Compound & Symmetry & System & Functional & Remark & Result \\
\hline
Sn$_{8}$Ge$_{2}$S$_{9}$Se & P1 & neutral Se antisite on the S site (site 2 of 9), 40-atom host supercell & HSE12 & doubtful: the k-points may have missed a band edge, or a crossing of bands & calculated largest spacing between adjacent energy levels near the Fermi level 0.253 eV; calculated E$_{gap}$ (HOMO-LUMO) 0.253 eV \\
(001)-oriented NbPtSi surface & Pnma & 7.4 Å thick film & LDA & doubtful: it includes the strain energy of another functional's geometry & E$_{surf}$ 2.7 J/m^2 \\
(110)-oriented Sc$_{3}$Pd$_{2}$Zn surface & P4/mmm & 7.0 Å thick film & PBEsol & - & work function 3.7 eV \\
Pd$_{4}$AuCu & P4/mmm & - & r2SCAN & - & mean atomic volume 15 Å³/atom \\